* tetragonal HfN₅Y₄ (No. 87): DFT (PBEsol) formation energy -1.94 eV per atom
* VWGe4 (P4/mmm): HSE06 hybrid DFT (remark: doubtful: it includes the strain energy of another functional's geometry) formation energy -0.05 eV per atom
* ScMoO2 (R-3m): r2SCAN meta-GGA (remark: doubtful: it includes the strain energy of another functional's geometry) formation energy -2.32 eV per atom
* rhombohedral At₂FLa (No. 160): rVV10 formation energy -2.47 eV per atom
* ZnBi2O4 (C2/m): SevenNet-l3i5 (machine-learned potential) formation energy -1.22 eV per atom
* monoclinic Fe₆Pd (No. 12): SevenNet-0 (machine-learned potential) formation energy -0.05 eV per atom
* tetragonal Ca₂SrZn₃ (No. 123): MACE-MPA-0 (machine-learned potential) formation energy -0.22 eV per atom
* RhCo8 (I4/mmm): MACE-MPA-0 (machine-learned potential) formation energy 0.03 eV per atom
* V2Co2Au (P4/mbm): HSE06 hybrid DFT (remark: doubtful: it includes the strain energy of another functional's geometry) formation energy 0.17 eV per atom
* Cu2MoCl6 (R-3), sheet, 1 layer: HSE06+D3(BJ) (remark: doubtful: it includes the strain energy of another functional's geometry) formation energy -0.74 eV per atom
* orthorhombic ordered WSe₀.₅Te₁.₅ (No. 26): r2SCAN+SOC (remark: doubtful: it includes the strain energy of another functional's geometry) formation energy -0.17 eV per atom
* tetragonal AsBa₆Br₄Cl₂Sb (No. 139): TM formation energy -2.03 eV per atom